Calculated properties

- tetragonal WRu4Al3 (I4/mmm): OFR2 N(E) within ~0.4 eV of E_F 0.376 states/eV per atom
- tetragonal Gd2CuO4 (I4/mmm): HISS max. atomic spin moment m_s 6.920 μ_B
- monoclinic Pd5In6 (C2/m), Au_Pd (site 3 of 3), site fraction 1/15: PBEsol N(E) within ~0.4 eV of E_F 0.333 states/eV per atom
- cubic TaRhCoZn (F-43m): WC N(E) within ~0.2 eV of E_F 0.715 states/eV per atom, average Fermi velocity 2.666 10⁵ m/s, spin polarisation of the electronic states near the Fermi level 22.98 %, max. atomic spin moment m_s 0.522 μ_B
- tetragonal Ta3Nb5(110) surface (P4/mmm), 4.6 Å thick: PBEsol N(E) within ~0.2 eV of E_F 1.075 states/eV per atom
- tetragonal Ti3RhPt2(101) surface (P4/mmm), 10.9 Å thick: PBEsol N(E) within ~0.2 eV of E_F 1.190 states/eV per atom
- Ti5CuAl4 (P4/mmm): MS-B86bl (remark: doubtful: it includes the strain energy of another functional's geometry) formation energy -0.35 eV/atom
- hexagonal AlGa7B16 (P6/mmm): HSE06 (remark: doubtful: it includes the strain energy of another functional's geometry) E_mix (ref. AlB2 and GaB2, both P6/mmm) 5.493 meV per atom